According to r²SCAN, the Mn₅B₆ (131) surface (space group No. 65) (remark: on (131), O next to Mn, H to B and Mn) has a r2SCAN E_act for surface dissociation of H₂O (gas-phase initial state) of 0.29 eV and a r2SCAN final-state (FS) energy of H₂O split into neighbouring adsorbates of -0.51 eV.

According to r²SCAN, the Nb₃B₂ (201) surface (space group No. 127) (remark: on (201), with the saddle 0.79 eV below the gas) has a r2SCAN E_act for surface dissociation of H₂O (gas-phase initial state) of 0.00 eV.

According to r²SCAN, the (02-21) surface of Ti7Sn4 (space group R-3m) (remark: on (02−21)) has a r2SCAN E_act for surface dissociation of H₂O (gas-phase initial state) of 0.00 eV.

According to r²SCAN, the (100) surface of NbW7 (space group P4/mmm) (remark: on the NbW3 side of (100), with the saddle 0.37 eV below the gas) has a r2SCAN E_act for surface dissociation of H₂O (gas-phase initial state) of 0.00 eV.

According to r²SCAN, the HfTiSb (001) surface (space group No. 139) (remark: on (001), with the saddle 0.08 eV below the gas) has a r2SCAN E_act for surface dissociation of H₂O (gas-phase initial state) of 0.00 eV.

At the r²SCAN level, the Th₃IrTe₂ (10-1) surface (space group No. 12) (remark: on (10−1), with the saddle 0.94 eV below the gas) shows a r2SCAN E_act for surface dissociation of H₂O (gas-phase initial state) of 0.00 eV.

At the the study of a molecule's splitting in DFT (r2SCAN, on a path from the gas that only a learned potential relaxed) level, the Zr₄AlN₂ (0001) surface (space group No. 194) (remark: on (0001)) shows a r2SCAN E_act for surface dissociation of H₂O (gas-phase initial state) of 0.00 eV.

At the r²SCAN level, the (10-11) surface of HfCu2 (space group P6/mmm) (remark: on (10−11), with the saddle 0.54 eV below the gas) shows a r2SCAN E_act for surface dissociation of H₂O (gas-phase initial state) of 0.00 eV.